Calculated properties

InGa6As7 (R3m) was studied in PET-MAD-S 1.6+D3(BJ) (machine-learned potential), where its softest optical mode frequency at q = 0 (negative if unstable) equals 31.28 1/cm.
Within r2SCAN+D3(BJ), W2Mo2S3Te5 (Pm) (ε_[100] = -0.75%, uniaxial) is found to have a longest W–neighbour distance in the first coordination sphere of 2.719 Å and an average transverse strain of 0.152 %.
Within MACE-MPA-0 (machine-learned potential), TiWAl4 (Amm2) (+1% uniaxial strain along [001]) is found to have a V/N of 15.3 Å³ per atom.
Within GGA-PBEsol, MnZn (Pm-3m) (ε_biax = +2% in the (110) plane) (remark: doubtful) is found to have a spin polarisation of the electronic states near the Fermi level of -30.39 %.
TaMoCuAl5 (P4/mmm) was studied in GGA-PBEsol, where its V/N equals 14.9 Å³ per atom.
Within GGA-PBE, ScGaAl4N6 (Cm) is found to have a calculated energy band gap of 3.55 eV.
Within GGA-PBE, Si5CGe4 (R3m) (ε_biax = +2% in the (0001) plane) is found to have a V/N of 20.4 Å³ per atom.
Within GGA-PBE, Hf2WTiO8 (C2/m) (-0.8% biaxial strain in the (010) plane) is found to have a longest Hf–neighbour distance in the first coordination sphere of 2.096 Å and a perpendicular strain ε_⊥ along the (010) normal of 0.644 %.